According to DFT-r2SCAN, NaAcPb₂Se₃S [No. 71] (remark: doubtful) has an average electronic part of the relative permittivity of 10.25 and a long-wavelength index of refraction (isotropic average) of 3.201. According to LAK, AlB₂N₃ [No. 119] (+1.5% isotropic strain within the (110) plane) has an E_strain of 5.729 meV/atom and an average in-plane stress (tensile positive) of 8.868 GPa. At the DFT-r2SCAN level, Nb₄RuMo₃ [No. 123] shows a density of electronic states g(E) within roughly 0.2 eV on either side of the Fermi level of 0.587 states/eV per atom. At the DFT (LDA) level, NiPt2Te6 [R-3] shows an enthalpy of formation of -0.32 eV/atom.